Computed values

BaAg₂SbTe₄ [I222]
functional: r²SCAN+rVV10
optical reflectivity R at 450 nm: 35 %
optical reflectivity R at 550 nm: 33 %
optical reflectivity R at 633 nm: 35 %
optical reflectivity R at 650 nm: 35 %

MgRh7 [Fm-3m]
functional: r2SCAN meta-GGA
optical reflectivity R at 450 nm: 74 %
optical reflectivity R at 550 nm: 82 %
optical reflectivity R at 633 nm: 84 %
optical reflectivity R at 650 nm: 84 %

Au₅GaAl [Imma]
functional: r2SCAN meta-GGA
optical reflectivity R at 450 nm: 69 %
optical reflectivity R at 550 nm: 77 %
optical reflectivity R at 633 nm: 81 %
optical reflectivity R at 650 nm: 82 %

La₂AuSi [P2₁/m]
functional: r2SCAN meta-GGA
optical reflectivity R at 450 nm: 49 %
optical reflectivity R at 550 nm: 49 %
optical reflectivity R at 633 nm: 51 %
optical reflectivity R at 650 nm: 51 %

CaRuB₄ [Cmmm]
functional: r2SCAN meta-GGA
optical reflectivity R at 450 nm: 42 %
optical reflectivity R at 550 nm: 42 %
optical reflectivity R at 633 nm: 44 %
optical reflectivity R at 650 nm: 44 %

YAu₂Zn₂ [I4/mmm]
functional: r2SCAN meta-GGA
optical reflectivity R at 450 nm: 48 %
optical reflectivity R at 550 nm: 56 %
optical reflectivity R at 633 nm: 75 %
optical reflectivity R at 650 nm: 77 %

TaIr5Ga4 [P4/mmm]
functional: r2SCAN meta-GGA
optical reflectivity R at 450 nm: 46 %
optical reflectivity R at 550 nm: 47 %
optical reflectivity R at 633 nm: 50 %
optical reflectivity R at 650 nm: 53 %

PdPtAgB [R3m]
functional: r2SCAN meta-GGA
optical reflectivity R at 450 nm: 42 %
optical reflectivity R at 550 nm: 53 %
optical reflectivity R at 633 nm: 62 %
optical reflectivity R at 650 nm: 63 %

Ca₂PdAuN [P4/mmm]
functional: r2SCAN meta-GGA
optical reflectivity R at 450 nm: 40 %
optical reflectivity R at 550 nm: 51 %
optical reflectivity R at 633 nm: 57 %
optical reflectivity R at 650 nm: 57 %

DyFeSi [P4/nmm]
functional: r2SCAN meta-GGA
optical reflectivity R at 450 nm: 44 %
optical reflectivity R at 550 nm: 44 %
optical reflectivity R at 633 nm: 49 %
optical reflectivity R at 650 nm: 49 %

Bi₂Nb₃Se₆ [P6₃/mcm]
functional: r²SCAN+rVV10
optical reflectivity R at 450 nm: 39 %
optical reflectivity R at 550 nm: 39 %
optical reflectivity R at 633 nm: 39 %
optical reflectivity R at 650 nm: 39 %

Sr₂Ca₃Mg₄ [P3̄m1]
functional: r2SCAN meta-GGA
optical reflectivity R at 450 nm: 57 %
optical reflectivity R at 550 nm: 62 %
optical reflectivity R at 633 nm: 65 %
optical reflectivity R at 650 nm: 66 %

Ag₆Au₂Ga [C2/m]
functional: r2SCAN meta-GGA
optical reflectivity R at 450 nm: 69 %
optical reflectivity R at 550 nm: 75 %
optical reflectivity R at 633 nm: 80 %
optical reflectivity R at 650 nm: 81 %

CaMg₂Cu₂Sn₂ [R3̄m]
functional: r2SCAN meta-GGA
optical reflectivity R at 450 nm: 55 %
optical reflectivity R at 550 nm: 47 %
optical reflectivity R at 633 nm: 50 %
optical reflectivity R at 650 nm: 49 %

FeNiAl₂ [P4/mmm]
functional: r2SCAN meta-GGA
optical reflectivity R at 450 nm: 46 %
optical reflectivity R at 550 nm: 52 %
optical reflectivity R at 633 nm: 56 %
optical reflectivity R at 650 nm: 57 %

MnCoAlSi [Pmmm]
functional: r2SCAN meta-GGA
optical reflectivity R at 450 nm: 42 %
optical reflectivity R at 550 nm: 44 %
optical reflectivity R at 633 nm: 45 %
optical reflectivity R at 650 nm: 45 %

Rh₅Si₂B [Pbam]
functional: r2SCAN meta-GGA
optical reflectivity R at 450 nm: 49 %
optical reflectivity R at 550 nm: 53 %
optical reflectivity R at 633 nm: 59 %
optical reflectivity R at 650 nm: 60 %

Ca₆ZnGa₅ [Cmmm]
functional: r2SCAN meta-GGA
optical reflectivity R at 450 nm: 55 %
optical reflectivity R at 550 nm: 64 %
optical reflectivity R at 633 nm: 67 %
optical reflectivity R at 650 nm: 67 %

ZrAuZnSn [Pmmm]
functional: r2SCAN meta-GGA
optical reflectivity R at 450 nm: 51 %
optical reflectivity R at 550 nm: 54 %
optical reflectivity R at 633 nm: 49 %
optical reflectivity R at 650 nm: 49 %

BaAuZn [C2/m]
functional: r2SCAN meta-GGA
optical reflectivity R at 450 nm: 53 %
optical reflectivity R at 550 nm: 55 %
optical reflectivity R at 633 nm: 58 %
optical reflectivity R at 650 nm: 58 %

LaZn₂Al₃ [C2/m]
functional: r2SCAN meta-GGA
optical reflectivity R at 450 nm: 65 %
optical reflectivity R at 550 nm: 64 %
optical reflectivity R at 633 nm: 65 %
optical reflectivity R at 650 nm: 65 %

ScNi₅Al₄ [P4/mmm]
functional: r2SCAN meta-GGA
optical reflectivity R at 450 nm: 42 %
optical reflectivity R at 550 nm: 39 %
optical reflectivity R at 633 nm: 42 %
optical reflectivity R at 650 nm: 44 %

Sc₅GeS₄ [I4/m]
functional: r2SCAN meta-GGA
optical reflectivity R at 450 nm: 34 %
optical reflectivity R at 550 nm: 32 %
optical reflectivity R at 633 nm: 26 %
optical reflectivity R at 650 nm: 25 %

Sr₂Ge₂Sb [P4/mbm]
functional: r²SCAN+rVV10
optical reflectivity R at 450 nm: 47 %
optical reflectivity R at 550 nm: 58 %
optical reflectivity R at 633 nm: 51 %
optical reflectivity R at 650 nm: 51 %